When a Zn atom (neighbours O at 1.94, 1.96, 2.00 and 2.21 Å; nearest metal Ga at 3.08 Å; 2.61 Å from the defect) at interstitial H (charge +1; as a hydroxyl; nearest metals Zn at 2.6 Å, In at 2.6 Å, In at 2.7 Å, Ga at 3.3 Å and Ga at 3.6 Å) in low-density a-InGaZnO$_4$ model with ρ = 4.75 g·cm⁻³ is calculated with r2SCAN (remark: not checked against measurements; a learned potential made the glass; includes a lasting rearrangement of the glass; without the cell's charged background, about 0.2 eV higher per unit of positive charge; with the core hole its sign may differ), the initial-state chemical shift of the Zn 1s binding energy from its mean in the defect-free film is 0.27 eV and the ΔE$_B$(Zn 1s, initial state) with respect to the same site in the defect-free cell is 0.44 eV.